Q: What does HSE06 give for a Si dangling bond (backed by three O) near the interface of SiO2 on Si(001) (model 4) (3.3 Å into the amorphous SiO2 from interface 1) (remark: one site in one model; shallow levels aren't counted; its depth differs with its charge)?
A: The stable charge with the Fermi level at the VBM of Si is 1 e and the stable charge with the Fermi level at the CBM of Si is 0.00 e.